First-principles data

formula  symmetry  case  method  volume [Å³/atom]
Sb4SeTe5  P1  -0.5% biaxial strain in the (010) plane  SevenNet-0+D3(BJ) (machine-learned potential)  30.4